Calculations on intermetallic WPt$_{3}$Ag$_{2}$ (space group P4/mmm, no. 123) with revTPSS yield a volume of 16 Å³/atom.
With DFT-r2SCAN, we obtain for the zirconium vanadium nitride Zr$_{2}$VN$_{2}$ (space group C2/m, no. 12) a volume of 13 Å³/atom.
Calculations on intermetallic Mg$_{5}$Ag$_{6}$Cd (space group C2/m, no. 12) with DFT-HSE06 yield a volume of 19 Å³/atom.
Calculations on intermetallic Sc$_{3}$FeAg$_{2}$ (space group Cmmm, no. 65) with DFT-r2SCAN yield a volume of 18 Å³/atom.
With DFT-r2SCAN, we obtain for the calcium copper oxide Ca$_{2}$Cu$_{3}$O$_{5}$ (space group Cmmm, no. 65) a volume of 12 Å³/atom.
Calculations on Ba4In2O (space group I41/amd) with SevenNet-0 (machine-learned potential) (remark: doubtful: it relaxed to a cell whose proportions differ from the given one's by over 8%) yield a volume of 35 Å³/atom.
Calculations on Ag2 Cd1 Ge1 Te4 (space group I$\bar{4}$, no. 82) with DFT-PBEsol yield a volume of 31 Å³/atom.
With PET-OMat-S (machine-learned potential), we obtain for intermetallic IrPt$_{4}$Ni$_{5}$ (space group P4/mmm, no. 123) a volume of 13 Å³/atom.
Calculations on Cd4 Fe1 O1 Se1 Te3 (space group P1, no. 1) with SevenNet-l3i5 (machine-learned potential) yield a volume of 29 Å³/atom.
With r2SCAN+rVV10, we obtain for Bi4 Co2 Hf3 Sc5 Zr4 (space group Amm2, no. 38) a volume of 22 Å³/atom.
With PET-MAD-S 1.6 (machine-learned potential), we obtain for the titanium silicide Ti$_{2}$Si (space group I4/mcm, no. 140) a volume of 16 Å³/atom.
With SevenNet-0 (machine-learned potential), we obtain for the strontium silver telluride SrAg$_{2}$Te$_{2}$ (space group C2/c, no. 15) a volume of 32 Å³/atom.
Calculations on ordered Zr$_{1.5}$Ti$_{0.5}$TaGe$_{2}$ (space group Amm2, no. 38) with PET-OMat-S (machine-learned potential) yield a volume of 18 Å³/atom.
With EAM (force field), we obtain for intermetallic AgPd$_{5}$Al$_{9}$ (space group R3, no. 146) a volume of 18 Å³/atom.
With DFT-PBEsol, we obtain for intermetallic W$_{2}$RuIr (space group C2/m, no. 12) a volume of 15 Å³/atom.
Calculations on the cadmium mercury telluride Cd$_{2}$HgTe$_{3}$ (space group Cc, no. 9) with SevenNet-0 (machine-learned potential) yield a volume of 37 Å³/atom.